Simulation summary

Formula; Space group; System; Theory; Density of states within about 0.2 eV of the Fermi energy [states/eV per atom]
WAlAs; I4mm; (110) surface, 7.0 Å film; PBE; 0.688